Computed values

formula & symmetry & case & functional & result \\
\hline
ScIn$_{2}$Hf$_{4}$N$_{7}$ & C2/m & neutral vacancy on the indium sublattice, 28-atom cell & hybrid DFT (HSE06) & electronic density of states near the Fermi level (within about 0.4 eV) 0.167 states/eV per atom \\
Cu3Au-type VIr$_{3}$ & - & indium dopant on an iridium site, 1 in 24 & DFT (r2SCAN) & electronic density of states near the Fermi level (within about 0.4 eV) 0.640 states/eV per atom \\
SrPd$_{4}$Ag & F-43m & neutral vacancy on the strontium sublattice, 24-atom cell & hybrid DFT (HSE06) & electronic density of states near the Fermi level (within about 0.4 eV) 0.486 states/eV per atom \\
Zr$_{2}$NiSi$_{2}$ & C2/m & - & BEEF-vdW & electronic density of states near the Fermi level (within about 0.4 eV) 0.550 states/eV per atom \\
Ti$_{5}$RhPd$_{4}$ & P4/mmm & vanadium dopant on a titanium site (site 1 of 3), 1 in 20 & DFT-PBEsol & electronic density of states near the Fermi level (within about 0.4 eV) 1.144 states/eV per atom; highest spin magnetic moment among all atomic sites 0.987 Bohr magnetons \\
Ti$_{7}$NbN$_{8}$ & R-3m & bismuth dopant on a titanium site (site 1 of 4), 3.57% Bi & SOGGA & electronic density of states near the Fermi level (within about 0.4 eV) 0.420 states/eV per atom \\
Ag$_{2}$Al & P2/m & - & r2SCAN+SOC & electronic density of states near the Fermi level (within about 0.4 eV) 0.250 states/eV per atom \\
CoNi$_{2}$Sb & P4/mmm & neutral vacancy on the antimony sublattice, 32-atom cell & DFT-PBEsol & electronic density of states near the Fermi level (within about 0.4 eV) 1.059 states/eV per atom; spin polarisation near the Fermi level -28.38 %; net μ$_{spin}$ per cell 6.425 Bohr magnetons; highest spin magnetic moment among all atomic sites 1.078 Bohr magnetons \\
BaIrGa$_{2}$ & P6$_{3}$/mmc & - & optB86b-vdW & electronic density of states near the Fermi level (within about 0.4 eV) 0.699 states/eV per atom \\
CoPtSe$_{4}$ & - & nanosheet & hybrid DFT (HSE06) & electronic density of states near the Fermi level (within about 0.4 eV) 0.389 states/eV per atom \\
Ti$_{6}$ZnBi & P-6m2 & - & hybrid DFT (HSE06) & electronic density of states near the Fermi level (within about 0.4 eV) 0.691 states/eV per atom \\
D022 TiAl3 & I4/mmm & - & hybrid DFT (HSE06) & electronic density of states near the Fermi level (within about 0.4 eV) 0.335 states/eV per atom \\
BaSrAu$_{4}$ & P6/mmm & - & DFT-PBEsol & electronic density of states near the Fermi level (within about 0.4 eV) 0.347 states/eV per atom \\
CaCoNiSi2 & I-4m2 & neutral Ca vacancy, 25-atom cell & DFT (r2SCAN) & electronic density of states near the Fermi level (within about 0.4 eV) 0.608 states/eV per atom \\
Nb$_{14}$VPt & P4/mmm & neutral vacancy on the niobium sublattice (site 3 of 5), 32-atom cell & r2SCAN+D3(BJ) & electronic density of states near the Fermi level (within about 0.4 eV) 0.945 states/eV per atom \\
alpha-titanium & - & substitutional magnesium, 1 in 36 & hybrid DFT (HSE06) & electronic density of states near the Fermi level (within about 0.4 eV) 0.667 states/eV per atom \\